Computed values

HSE06 predicts that Sr2CaBN3 [P4/mmm] has an electronic contribution to the dielectric constant of 4.67, a refractive index (RI) of 2.16, a n_max − n_min of 0.382, an optical reflectivity at photon energies below E_g of 0.135 and an electronic polarizability α_e of 15.2 Å³ per formula unit.
r²SCAN+rVV10 and r²SCAN predicts that Ag₂Al₂Te₃Se [C2] has a maximum longitudinal piezoelectric stress coefficient of 0.15 C/m², a largest longitudinal piezoelectric modulus d of 3.4 pC/N, a max. piezo charge constant d (shear mode) of 8.0 pC/N, a magnitude of the hydrostatic piezoelectric coefficient d_h of 0.3 pC/N, a maximum g_33 over all directions of 40.4 mV m/N and a maximum thickness-mode electromechanical coupling coefficient k_t² of 0.3 %.
r²SCAN with spin–orbit coupling predicts that p-type conduction in SrGe₂O₅ [C2/c] has a thermopower S with 1e+18 carriers/cm³ at 300 K of 718 μV/K, a thermopower S with 1e+19 carriers/cm³ at 300 K of 520 μV/K, a thermopower S with 1e+20 carriers/cm³ at 300 K of 324 μV/K and a thermopower S with 1e+21 carriers/cm³ at 300 K of 139 μV/K.
r²SCAN predicts that SrCaGaGeN [P2₁/m] has a r.m.s. amplitude of vibration of gallium parallel to the a axis at 298 K of 0.081 Å, an rms displacement of Ga along the b axis at 298 K of 0.084 Å, a root-mean-square displacement of gallium along the c axis at 298 K of 0.105 Å, a r.m.s. amplitude of vibration of germanium parallel to the a axis at 298 K of 0.090 Å, an rms displacement of Ge along the b axis at 298 K of 0.082 Å and a root-mean-square displacement of germanium along the c axis at 298 K of 0.118 Å.